DFT-HSE06 run on (010) PbCd2ZnSe4 surface [No. 8], thickness t = 6.4 Å finished: surface energy σ = 0.19 J m-2
rMS-RPBEl run on (110) VW2GeSi5 surface [No. 107], thickness t = 4.5 Å (remark: doubtful: it includes the strain energy of another functional's geometry) finished: surface energy σ = 2.20 J m-2